{"compound": "near-interface N dangling bond with three Ga back bonds for SiO2 on polar-oriented GaN", "system": "1.0 Å into the GaN from interface 2, the N face, (000-1), of GaN against SiO2", "method": "TASK", "remark": "one site in one model; shallow levels aren't counted", "stable charge with the Fermi level at the VBM of GaN [e]": 0.00, "stable charge with the Fermi level at the CBM of GaN [e]": -1}
{"compound": "oxygen vacancy near the Al2O3/GaN(0001) interface", "system": "1.1 Å into the amorphous Al2O3 from interface 1, the Ga face, (0001), of GaN against Al2O3, at a site bonded to 2 Al + 1 Ga", "method": "HSE06", "remark": "one site in one model; shallow levels aren't counted; includes a wider rearrangement of the stack; a lower structure may be missing", "stable charge with the Fermi level at the VBM of GaN [e]": 2, "stable charge with the Fermi level at the CBM of GaN [e]": 0.00}
{"compound": "N vacancy with added H near the interface of pseudomorphic Al0.25Ga0.75N on GaN(0001)", "system": "1.6 Å into the GaN from interface 1, the Ga face, (0001), of GaN against Al0.25Ga0.75N", "method": "HISS", "remark": "one site in one model; shallow levels aren't counted; the passivant doesn't stay bonded at the defect", "stable charge with the Fermi level at the VBM of GaN [e]": 2, "stable charge with the Fermi level at the CBM of GaN [e]": 0.00}